Computed values

| compound | space group | case | theory | volume per atom [Å³ per atom] |
|---|---|---|---|---|
| Nb3CoAl3Ga2 | P-62m, No. 189 | - | MACE-MPA-0 (machine-learned potential) | 15 |
| Be3HgTe4 | P-43m | +1.5% biaxial strain in the (110) plane | r2SCAN meta-GGA | 26 |